When Nb2Co3Ge (P63/mmc) is calculated with DFT (r2SCAN), the real part of the relative permittivity at 633 nm is -0.52 and the ε2 at 633 nm is 25. When Al4PtFe3 (No. 47) is calculated with DFT (r2SCAN), the Fe 3d orbital occupancy per atom is 6.9, the EF-referenced center of mass of the occupied Fe 3d partial DOS is -2.50 eV, the Pt 5d orbital occupancy per atom is 9.0, the EF-referenced center of mass of the occupied Pt 5d partial DOS is -4.77 eV, the Al 3p orbital occupancy per atom is 2.4 and the EF-referenced center of mass of the occupied Al 3p partial DOS is -4.52 eV. When Tc2As3 (P-1) is calculated with DFT (r2SCAN), the volume-normalized absorption cross section of a small nanosphere in water (400–700 nm) is 7.5 μm²/μm³ and the volume-normalized absorption cross section of a small nanosphere in water (700–1350 nm) is 3.3 μm²/μm³. When Bi4ZrHf (No. 97) is calculated with r2SCAN+rVV10, the magnitude of the Zr quadrupole coupling constant is 20.3 MHz, the highest zero-field quadrupole resonance frequency of the Zr nuclei is 6.10 MHz, the EFG Vzz (Bi) is -45.8 ×10²¹ V/m², the EFG asymmetry (Bi) is 0.70, the magnitude of the Bi quadrupole coupling constant is 467 MHz and the highest zero-field quadrupole resonance frequency of the Bi nuclei is 74.7 MHz. We ran r2SCAN+U on Fe2Sn(PO4)3 (R-3c) and found that its hydrostatic pressure coefficient of the energy gap is 4.4 meV/GPa, its theoretical derivative of the band gap with respect to ln V is -0.59 eV, its theoretical derivative of the smallest direct gap with respect to ln V is -0.79 eV, its d(log moment)/d(log volume) is 0.14 and its hydrostatic bulk modulus is 134 GPa. We ran DFT (r2SCAN) on AgPd3 (No. 25) and found that its atomic volume is 15.5 Å^3/atom. We ran DFT (r2SCAN) on Ti4AgIn (Cmmm) and found that its E_form is -0.14 eV per atom. When La2ZnTi2O8 (P-4m2) is calculated with DFT (r2SCAN), the La 5d orbital occupancy per atom is 1.1, the occupied La 5d band center relative to the valence band maximum is -2.17 eV, the La 4f orbital occupancy per atom is 0.2, the occupied La 4f band center relative to the valence band maximum is -1.30 eV, the Zn 3d orbital occupancy per atom is 9.9 and the occupied Zn 3d band center relative to the valence band maximum is -5.07 eV. We ran DFT (r2SCAN) on AlIr2YCa (No. 44) and found that its interband ε2 at 0.5 eV is 31, its interband ε2 at 0.75 eV is 44, its interband ε2 at 1 eV is 28, its interband ε2 at 1.25 eV is 19, its interband ε2 at 1.5 eV is 19 and its interband ε2 at 2 eV is 14. We ran DFT (r2SCAN) on Cu2PtGa (F-43m) and found that its ωp is 8.35 eV, its r.m.s. Fermi speed is 10.7 ×10⁵ m/s and its ρ0λ product is 7.55 ×10⁻¹⁶ Ω m². We ran r2SCAN + spin-orbit coupling on MoW3Te2Se6 (No. 156) and found that its valence-band spin splitting Δv is 400 meV and its conduction-band spin splitting is 20 meV. When Sr7O(BO3)4 (C2/c) is calculated with DFT (r2SCAN), the me* is 0.95 m₀. We ran r2SCAN shifted to the HSE06 gap on Li2CeP2 (P-3m1) and found that its ordinary index no at 589 nm (E ⊥ c) is 4.82 and its c-axis refractive index at 589 nm is 3.92. We ran DFT (r2SCAN) on Bi2IrZr6 (No. 189) and found that its Bi 6p orbital occupancy per atom is 3.6 and its EF-referenced center of mass of the occupied Bi 6p partial DOS is -3.53 eV. When Al3IrLa2 (No. 194) is calculated with DFT (r2SCAN), the magnetic moment is 0.04 μB per atom. When HfTa2B6 (P6/mmm) is calculated with DFT (r2SCAN), the dNN(B–B) is 1.78 angstrom, the minimum Ta–B interatomic distance is 2.45 angstrom and the minimum Hf–B interatomic distance is 2.46 angstrom.